DFT results

TaN(100) (cubic, clean, distorted), surface N atom (bonded to 4 Ta, and to B of the adsorbate; 0.2 Å above the adsorbate-free surface's top heavy atom) beside reacted B2H6 (rearranged), at a coverage of 0.65/nm² / r2SCAN+rVV10 (remark: the thin slab distorts; the surface is metastable, as it has a lower form; other products may be lower) / shortest N-Ta bond distance: 2.21 Å / longest N-Ta bond distance: 2.28 Å / d(N–B_ads): 1.50 Å